Simulation summary

Task: estimate the the study of adsorption in HSE06 (starting from r2SCAN's structures) result for a (100) slab of rock salt titanium nitride.
Answer: ΔE_H* (HSE06) 0.13 eV, ΔE_N* (HSE06) 1.14 eV and HSE06 adsorption energy of H relative to that of N -1.01 eV